GGA-PBEsol gives a neutral boron vacancy (V(B)) in orthorhombic InBPAs (Pmm2) (32-atom cell, chemical potentials of the pure elements) a formation enthalpy of -0.38 eV.

HSE predicts that a neutral Mn-on-P antisite (site 1 of 3) in La2MnIr3P4 (P-4m2) (30-atom cell, from the pure elements) (remark: doubtful: it includes the strain energy of another functional's geometry) has a formation enthalpy of -3.48 eV.

DFT-LDA gives a neutral Sr vacancy in SrAuZnSi2 (I-4m2) (25-atom cell, from the pure elements) (remark: doubtful: it includes the strain energy of another functional's geometry) a formation enthalpy of 4.37 eV.

GGA-PBEsol predicts that a neutral Ag vacancy (8-fold site) in Sr7Pd2Ag2 (Imm2) (33-atom cell, from the pure elements) has a formation enthalpy of 0.60 eV.

HSE predicts that neutral oxygen in an interstitial position (Oᵢ) in orthorhombic La₃Cu₄P₄ (Immm) (33-atom cell, chemical potentials of the pure elements) (remark: doubtful: it includes the strain energy of another functional's geometry) has a formation enthalpy of -3.81 eV.

DFT-LDA predicts that neutral hydrogen in an interstitial position (Hᵢ) in rhombohedral KNa₂YI₆ (R3) (30-atom cell, chemical potentials of the pure elements) (remark: doubtful: it includes the strain energy of another functional's geometry) has a formation enthalpy of 1.69 eV.

PET-OMat-S (machine-learned potential) gives a neutral phosphorus-on-arsenic antisite (P(As)) (site 1 of 3) in rhombohedral Al₄PAs₃ (R3m) (32-atom cell, chemical potentials of the pure elements) a formation enthalpy of -0.27 eV.

optB88-vdW gives a neutral Rh vacancy in RhZnSb (F-43m) (24-atom cell, from the pure elements) (remark: doubtful: it includes the strain energy of another functional's geometry) a formation enthalpy of 0.62 eV.

SevenNet-0 (machine-learned potential) gives a neutral strontium-on-calcium antisite (Sr(Ca)) in monoclinic Sr₂CaNbO₆ (P2₁/c) (40-atom cell, chemical potentials of the pure elements) a formation enthalpy of 0.68 eV.

DFT-LDA predicts that a neutral fluorine vacancy (V(F)) (site 5 of 6) in a sheet of CaSb₂F₁₂ (30-atom cell, chemical potentials of the pure elements) (remark: doubtful: it includes the strain energy of another functional's geometry) has a formation enthalpy of 3.81 eV.

PET-OMat-S (machine-learned potential) gives a neutral Al vacancy (site 6 of 6) in RuNiCu4Al6 (P4mm) (48-atom cell, from the pure elements) a formation enthalpy of 3.27 eV.

r²SCAN predicts that neutral oxygen in an interstitial position (Oᵢ) in monoclinic Ti₇CuAl₆ (P2/m) (28-atom cell, chemical potentials of the pure elements) has a formation enthalpy of -3.70 eV.

r2SCAN+D4 predicts that a neutral B interstitial in Ga3BP4 (Amm2) (32-atom cell, from the pure elements) (remark: doubtful: it includes the strain energy of another functional's geometry) has a formation enthalpy of 1.58 eV.

GGA-PBEsol predicts that a neutral aluminum vacancy (V(Al)) (13-fold site) in tetragonal TiNi₂Al₅ (I4/mmm) (32-atom cell, chemical potentials of the pure elements) has a formation enthalpy of 2.59 eV.

TM predicts that a neutral tellurium vacancy (V(Te)) (site 2 of 2) in trigonal Cd₇HgS₆Te₂ (P3m1) (48-atom cell, chemical potentials of the pure elements) (remark: doubtful: it includes the strain energy of another functional's geometry) has a formation enthalpy of 1.49 eV.

HSE gives a neutral Hf interstitial in Hf5Pt3 (P63/mcm) (32-atom cell, Hf-rich) (remark: doubtful: it includes the strain energy of another functional's geometry) a formation enthalpy of 3.98 eV.

DFT-LDA predicts that a neutral silver-on-copper antisite (Ag(Cu)) (next to 12 Cu) in rhombohedral Ag₄Cu₃ (R3̄m) (Ag-rich case, periodic cell with 28 atoms) (remark: doubtful: it includes the strain energy of another functional's geometry) has a formation enthalpy of -0.02 eV.

DFT-LDA gives a neutral indium vacancy (V(In)) in tetragonal Ca₄InSb (P4/mmm) (24-atom cell, chemical potentials of the pure elements) a formation enthalpy of 2.45 eV.

GGA-PBEsol predicts that a neutral manganese vacancy (V(Mn)) in tetragonal Mg₂MnRh₃ (P4/mmm) (24-atom cell, chemical potentials of the pure elements) has a formation enthalpy of 2.18 eV.

HSE gives a neutral indium-on-gallium antisite (In(Ga)) (site 4 of 5) in monoclinic InGa₅Al₂P₈ (Pm) (32-atom cell, chemical potentials of the pure elements) (remark: doubtful: it includes the strain energy of another functional's geometry) a formation enthalpy of 0.58 eV.

r²SCAN gives a neutral Hf vacancy in Ba2HfSe4 (P21/m) (28-atom cell, from the pure elements) a formation enthalpy of 6.01 eV.

optB88-vdW gives a neutral Ge vacancy (site 1 of 3) in Pd4PtNiGe3 (P1) (27-atom cell, from the pure elements) (remark: doubtful: it includes the strain energy of another functional's geometry) a formation enthalpy of 1.80 eV.

SevenNet-l3i5 (machine-learned potential) predicts that a neutral yttrium-on-magnesium antisite (Y(Mg)) (site 2 of 2) in tetragonal Mg₆YTi (P4/mmm) (32-atom cell, chemical potentials of the pure elements) has a formation enthalpy of 0.15 eV.

GGA-PBEsol predicts that a neutral tantalum vacancy (Vac(Ta)) (site 2 of 3) in trigonal Hf₂Ta₃VC₆ (P3m1) (48-atom cell, chemical potentials of the pure elements) has a formation enthalpy of 5.84 eV.